Compound	Symmetry	Case	Functional	Remark	log₁₀ cv for 50% I trapping at 100 °C (cv in vacancies per host atom)	log₁₀ cv for 50% I trapping at 400 °C (cv in vacancies per host atom)	log₁₀ cv for 50% I trapping at 800 °C (cv in vacancies per host atom)
Cu	Fm-3m	I bound to a monovacancy	RPBE on rescaled r²SCAN geometries	not checked against measurements; the small cell strains the interstitial, raising its energy	-49.8	-27.1	-16.5